First-principles data

compound & symmetry & case & theory & remark & work function [eV] \\
\hline
ScMnGe & P$\bar{6}$2m & (10$\bar{1}$0) face, 5.6 Å film & r²SCAN & doubtful & 3.42 \\
MgY$_{2}$Au & - & (110)-cut slab, about 8 Å thick & vdW-DF-cx & - & 3.69 \\
NbRh & - & (001)-cut slab, about 11 Å thick, with V for the outermost Nb & BLYP & - & 4.10 \\
RhCu$_{4}$Zn$_{5}$ & P4/mmm & (101) face, 8.7 Å film & vdW-DF-cx & - & 3.98 \\
Mn4FePtNi4 & - & (110) film, about 9 Å thick (on the ordered crystal's own axes), with Cr for the outermost Mn & HSE & - & 3.99 \\
Au3Ag2In4 & P3m1 & (11-20) surface, 9.0 Å film & r2SCAN+D3(BJ) & - & 4.38 \\
Ta$_{2}$VO$_{6}$ & P$\bar{3}$1m & (11$\bar{2}$0) face, 5.2 Å film & GGA-PBEsol & - & 4.41 \\
TaNi7As2 & I4/mmm & (100) surface, 3.7 Å film & GGA-PBEsol & - & 4.63 \\